Cu2MgSiTe4 (space group I-42m), Li on Mg's site, in the growth that favours it most by r2SCAN+rVV10 with HSE06 band edges -> formation energy for E_F in the middle of the band gap -0.18 eV
Ag2MgSiTe4 (space group I-42m), Mg vacancy, in the growth that favours it most by r2SCAN+rVV10 with HSE06 band edges (remark: further charges may be stable) -> formation energy for E_F in the middle of the band gap 0.44 eV